First-principles data

Within DFT-LDA, Ag2ZnSiO4 (100) in I-4 (film thickness 4.9 Å) (remark: doubtful: it includes the strain energy of another functional's geometry) is found to have a specific surface energy of 1.03 J/m².
chalcopyrite Ga0.5Al0.5As (110) in I-42d (film thickness 14.0 Å) was studied in WC (remark: doubtful: it includes the strain energy of another functional's geometry), where its specific surface energy equals 0.76 J/m².
Within mBEEF, the (010) surface of InAlS2 in Ima2 (13.5 Å film) is found to have a valence band maximum below the vacuum level of 5.18 eV.
Zr2Ti2CrN5 (110) in I4mm (film thickness 4.4 Å) was studied in DFT (r2SCAN) (remark: not the ground state), where its vacuum work function equals 2.52 eV.
Within EAM (force field), Ta2Fe3Co (10-10) in P63/mmc (film thickness 12.2 Å) is found to have a specific surface energy of 2.52 J/m².
The (110) surface of NaCdAs in F-43m (13.8 Å film) was studied in hybrid DFT (HSE06), where its theoretical lowest direct bandgap equals 0.652 eV.
Within hybrid DFT (HSE06), FrRuF6 (11-20) in R-3m (film thickness 8.1 Å) is found to have a maximum site-projected spin moment of 1.881 Bohr magnetons.
Mn3Zn2Ga2 (100) in C2/m (film thickness 13.4 Å) was studied in DFT (r2SCAN), where its net spin moment equals 1.38 Bohr magnetons per atom.
Within MS1, BaLaNi2As2 (11-20) in P-3m1 (film thickness 8.2 Å) is found to have an electronic DOS in a window of about ±0.2 eV centered on the Fermi energy of 0.911 states/eV per atom.
A neutral Sn vacancy (4-fold site) in Sr2Pd4Sn3As in P-4m2 (30-atom cell) was studied in DFT (r2SCAN), where its average outward movement of the atoms coordinating the defect site equals -0.110 angstrom and its max. displacement of host atoms equals 0.172 angstrom.
Within DFT (PBEsol), scandium substituting for molybdenum in majindeite (Mg2Mo3O8) (1 out of 6) (remark: doubtful: this method may have relaxed the cell to another structure than the given one) is found to have a substitutional energy of -2.89 eV.
TaAs in Cmcm was studied in hybrid DFT (HSE06), where its electronic DOS in a window of about ±0.4 eV centered on the Fermi energy equals 0.367 states/eV per atom.
Within SOGGA, a neutral germanium vacancy in LiLuPdGe in F-43m (supercell size: 32 atoms, reference: pure elements) is found to have a formation enthalpy of 3.89 eV.
Ni substituting for Pd (site 1 of 4) in Pd9CuSn2 in P4/mmm (1 in 18) was studied in DFT (PBEsol), where its electronic DOS in a window of about ±0.4 eV centered on the Fermi energy equals 0.824 states/eV per atom, its DOS spin polarization near EF equals -11.18 %, its M_tot per cell equals 1.47 Bohr magnetons and its maximum site-projected spin moment equals 0.735 Bohr magnetons.
Within HLE17, a neutral Nb-on-Zr antisite in ZrNbMoIr in F-43m (32-atom cell) is found to have an electronic DOS in a window of about ±0.4 eV centered on the Fermi energy of 0.728 states/eV per atom.
Within optB88-vdW, Br substituting for S in Y5SnS4 in I4/m (1 in 12) is found to have an electronic DOS in a window of about ±0.4 eV centered on the Fermi energy of 0.411 states/eV per atom.
RuIrCo4 (010) in Amm2 (film thickness 5.2 Å) was studied in DFT-LDA, where its net spin moment equals 1.14 Bohr magnetons per atom.
Nb6CN2 (10-10) in P-31m (film thickness 13.8 Å) was studied in r²SCAN+SOC, where its vacuum work function equals 3.58 eV.
A (100) slab of Ta6Ru5Rh (thickness ≈ 12 Å, indexed as {110} in the underlying tetragonal cell) was studied in DFT (r2SCAN), where its electronic DOS in a window of about ±0.2 eV centered on the Fermi energy equals 0.846 states/eV per atom.
GdMn2Si2 (100) in I4/mmm (film thickness 5.8 Å) was studied in HSE03, where its net spin moment equals 2.93 Bohr magnetons per atom.
RhCu4Zn5 (110) in P4/mmm (film thickness 4.2 Å) was studied in DFT (PBEsol), where its vacuum work function equals 4.66 eV.
Al substituting for C (site 1 of 3) in Ag2CO3 in P-6 (1 in 6) was studied in DFT (PBEsol), where its substitutional energy equals -1.44 eV.
Within hybrid DFT (HSE06), Pt6TeSe5 in R32 is found to have a theoretical bandgap energy of 0.00 eV.
A (110) slab of TiRu2Ni3Al4 (thickness ≈ 8 Å, Si substituted for the outermost Al) was studied in DFT (PBEsol), where its electronic DOS in a window of about ±0.2 eV centered on the Fermi energy equals 0.645 states/eV per atom.
NbW3Ni4Ge4 in Pm was studied in hybrid DFT (HSE06), where its electronic DOS in a window of about ±0.4 eV centered on the Fermi energy equals 0.296 states/eV per atom.
Sr substituting for Ba (site 1 of 2) in NaBa3Ru2O9 in P-3m1 (1 in 6) was studied in vdW-DF (remark: doubtful: it includes the strain energy of another functional's geometry), where its substitutional energy equals 0.16 eV.
Ta4Cu3 in P6/mmm was studied in DFT (PBEsol), where its incompressibility equals 204 GPa.
Within HSEsol, Hf2Nb2Zn (110) in I4/mmm (film thickness 7.0 Å) is found to have a theoretical bandgap energy of 0.00 eV.
Within r²SCAN+rVV10, Cu2ZnAl2 (100) in Pmmn (film thickness 4.1 Å) is found to have a specific surface energy of 1.50 J/m².
Within DFT (r2SCAN), TiNi5Si in P4/mmm is found to have a cell length a of 3.624 angstrom and a c lattice constant of 6.240 angstrom.
Within PET-OMat-S (machine-learned potential), CuSn4 in P4/nbm is found to have an atomic volume of 24.5 A^3/atom.
Within DFT (r2SCAN), Ti4SiCN in Cmc21 is found to have a formation energy per atom of -1.20 eV/atom.